Simulation summary

r2SCAN+rVV10 gives the hexagonal hafnium diboride (11-20) surface (10.9 Å thick film) a DOS near E_F (about ±0.2 eV) of 0.392 states/eV per atom. PBEsol gives the IrCo7 (11-20) surface in R-3m (6.3 Å thick film) a DOS near E_F (about ±0.2 eV) of 1.265 states/eV per atom, a near-E_F spin polarization of -52.87 % and a largest local spin magnetic moment μ_spin of 1.876 μ_B. HSE06 predicts that the (001) surface of TaNbC2 in I41/amd (8.9 Å film) has a DOS near E_F (about ±0.2 eV) of 0.255 states/eV per atom. rev-vdW-DF2 predicts that YNbSn in P4/nmm has a DOS near E_F (about ±0.2 eV) of 1.060 states/eV per atom. SOGGA gives the Sc2Sb (101) surface in P4/nmm (7.3 Å thick film) a DOS near E_F (about ±0.2 eV) of 1.183 states/eV per atom. HSE06 predicts that the PtAgCu2 (100) surface in I4/mmm (8.0 Å thick film) (remark: doubtful) has a DOS near E_F (about ±0.2 eV) of 0.263 states/eV per atom. mTASK predicts that Pd4Cu3Sn2 in C2/m has a DOS near E_F (about ±0.2 eV) of 0.257 states/eV per atom. rev-vdW-DF2 predicts that a (10-10)-oriented film of InBiO2 (thickness ≈ 9 Å, indices referred to the ordered cell, Sb substituted for the outermost Bi) (remark: doubtful) has a DOS near E_F (about ±0.2 eV) of 0.221 states/eV per atom. vdW-DF3-opt1 gives a (001)-oriented film of InSn2 (thickness ≈ 7 Å, Si substituted for the outermost Sn) (remark: doubtful) a DOS near E_F (about ±0.2 eV) of 0.423 states/eV per atom. LDA gives an ultrathin sheet of NbMoS4 in Cm (2 layers thick) a DOS near E_F (about ±0.2 eV) of 0.560 states/eV per atom. PBEsol gives the Ba3Rh (100) surface in Cmcm (10.6 Å thick film) a DOS near E_F (about ±0.2 eV) of 0.996 states/eV per atom. HSE06 predicts that the BaMg2Ag2Ga2 (10-11) surface in R-3m (7.8 Å thick film) has a DOS near E_F (about ±0.2 eV) of 0.460 states/eV per atom.